- S1 Sb2 Te2 (R3m, rhombohedral), +1% biaxial strain parallel to (0001): DFT-LDA (remark: without LO-TO splitting) highest phonon wavenumber at q = 0 (without LO–TO splitting) 203 1/cm